## GaP, Ga-site K
r²SCAN results
nearest-neighbour distance dNN of K (neighbour: P), charge 0: 2.78 Å
off-center displacement of K (charge state 0): 1.21 Å
nearest-neighbour distance dNN of K (neighbour: P), charge -1: 2.70 Å
off-center displacement of K (charge state -1): 1.08 Å
nearest-neighbour distance dNN of K (neighbour: P), charge -2: 2.73 Å
off-center displacement of K (charge state -2): 0.96 Å